DFT results

1. Al₄SeS₅ (P1, No. 1): LDA (remark: doubtful: it includes the strain energy of another functional's geometry) energy of mixing from Al2Se3 and Al2S3 in the Cc structure 2.316 meV/atom